Computed values

r²SCAN run on BaPt₂ (Fd3̄m, No. 227) finished: states at the Fermi level per eV per atom of its element (Ba 5d) = 0.23, states at the Fermi level per eV per atom of its element (Pt 5d) = 0.38
r²SCAN+U run on Ni₂Mn₃W(PO₄)₆ (P1, No. 1) finished: elastic constant (C24) = -2.3 GPa, elastic constant (C25) = -9.6 GPa, elastic constant (C26) = -22.6 GPa, elastic constant (C34) = -14.6 GPa, elastic constant (C35) = -17.5 GPa, elastic constant (C36) = -6.5 GPa
r²SCAN run on Cu₃F₈ (P2₁/c, No. 14) finished: mean electron mass = 5.90 electron masses
r²SCAN run on Pt₄CuZn₈ (Pmm2, No. 25) finished: mean Bader charge (Pt) = -0.86 e, mean Bader charge (Cu) = 0.02 e, mean Bader charge (Zn) = 0.43 e